DFT results

According to DFT-LDA, the tetragonal Hf₂TiNi(110) surface (P4/mmm) (slab thickness = 4.4 Å) (remark: doubtful: it includes the strain energy of another functional's geometry) has a specific surface energy of 2.0 J/m2. According to HSE06 hybrid DFT, the monoclinic La₂PtGa(100) surface (P2₁/m) (slab thickness = 5.7 Å) (remark: doubtful: it includes the strain energy of another functional's geometry) has a specific surface energy of 0.8 J/m2. According to HSEsol, the tetragonal BaMg₂AuAg(100) surface (I4mm) (slab thickness = 6.7 Å) (remark: doubtful: it includes the strain energy of another functional's geometry) has a specific surface energy of 0.7 J/m2. According to r2SCAN meta-GGA, the cubic RhAsS(001) surface (P2₁3) (slab thickness = 8.6 Å) has a specific surface energy of 1.2 J/m2.